According to HSE12s, MgHf3N (Cmcm) has a near-Fermi-level density of states (DOS, window half-width ≈ 0.2 eV) of 0.469 states/eV per atom. At the r2SCAN meta-GGA level, Sn$_{6}$Se$_{3}$S$_{2}$ (C2/m, No. 12) shows a calculated energy band gap of 0.00 eV. At the HSE06 hybrid DFT level, MgTaGe(001) surface (P4/nmm, No. 129) (slab thickness = 14.0 Å) shows an E$_{vac}$ − E$_{F}$ of 4.08 eV. According to DFT (PBEsol), Cd$_{4}$MnS$_{4}$Se(100) surface (I$\bar{4}$, No. 82) (slab thickness = 18.3 Å) has a surface formation energy of 0.75 J/m². At the r²SCAN+rVV10 level, a neutral Li interstitial in Sr2ScSbO6 (C2/m) (30-atom cell, from the pure elements) shows an energy of formation of 2.61 eV. At the DFT (PBEsol) level, Ti$_{2}$TaFe (P4/mmm, No. 123) shows a formation enthalpy of -0.19 eV per atom. At the DFT (PBEsol) level, the (110) surface of IrRhZnAl (F-43m) (10.5 Å film) shows a surface formation energy of 2.27 J/m². According to HSE06 hybrid DFT, ordered Hf$_{0.5}$Zr$_{0.5}$N (Pmmn, No. 59) has a calculated energy band gap of 0.00 eV.